Calculations on the activated complex for boron diffusion into the (0001) face of ruthenium (1.7 boron atoms nm⁻², on the path linking the energetically preferred shallow (≤ 2.15 Å) and deeper (2.15–4.3 Å) subsurface positions) with rev-vdW-DF2 yield a height of B above the clean surface's top atoms of -2.03 Å, a distance from B to the nearest Ru of 1.86 Å and a Bader charge of B of 0.75 e.
Calculations on B_Ta in ε-TaN(10-11) (N termination, site depth 0.9 Å) (B moves off-site on relaxation) with rev-vdW-DF2 yield a height of B above the clean surface's top atoms of -0.58 Å, a displacement of B from the lattice site of 1.08 Å, a distance from B to the nearest N of 1.44 Å, a Bader charge of B of 1.25 e and a largest displacement of a host atom of 0.44 Å.
With rev-vdW-DF2, we obtain for the activated complex for boron diffusion into the (111) face of rhodium (B areal density 1.8 nm⁻², path endpoints: lowest-energy sites on the surface and up to 2.15 Å below it) a height of B above the clean surface's top atoms of 0.77 Å, a distance from B to the nearest Rh of 1.88 Å and a Bader charge of B of 0.61 e.
With rev-vdW-DF2, we obtain for B_Si in δ-Ni2Si(100) (Ni termination, depth 0.6 Å) (axes chosen so that b < a < c) a height of B above the clean surface's top atoms of -0.66 Å, a displacement of B from the lattice site of 0.34 Å, a distance from B to the nearest Ni of 2.06 Å, a Bader charge of B of -0.14 e and a largest displacement of a host atom of 0.38 Å.
With rev-vdW-DF2, we obtain for B substituting for one Si atom in the outermost atomic layer of Si-terminated PtSi(011) (axes chosen so that b < a < c) a height of B above the clean surface's top atoms of -0.76 Å, a displacement of B from the lattice site of 0.76 Å, a distance from B to the nearest Pt of 2.21 Å, a distance from B to the nearest Si of 2.40 Å, a Bader charge of B of 0.23 e and a largest displacement of a host atom of 0.12 Å.
With rev-vdW-DF2, we obtain for B absorbed interstitially just under the (110) surface of Ta (B in its lowest-energy position at depths up to 2.15 Å, 1.6 atoms nm⁻²) a height of B above the clean surface's top atoms of -0.90 Å, a distance from B to the nearest Ta of 2.09 Å and a Bader charge of B of -1.45 e.
With rev-vdW-DF2, we obtain for B in place of one Ti atom 4.6 Å below the Si/Ti-terminated C54-TiSi2(131) surface (axes a < b < c, B relaxes off the site) (remark: metastable, as the impurity lies lower away from the site) a height of B above the clean surface's top atoms of -3.44 Å, a displacement of B from the lattice site of 1.36 Å, a distance from B to the nearest Si of 2.03 Å, a Bader charge of B of -0.93 e and a largest displacement of a host atom of 0.55 Å.
With rev-vdW-DF2, we obtain for B in place of one Co atom 4.0 Å below the ferromagnetic Co(0001) surface a height of B above the clean surface's top atoms of -4.03 Å, a displacement of B from the lattice site of 0.06 Å, a distance from B to the nearest Co of 2.34 Å, a Bader charge of B of -0.34 e, a change in the slab's magnetic moment of -2.7 μB and a largest displacement of a host atom of 0.10 Å.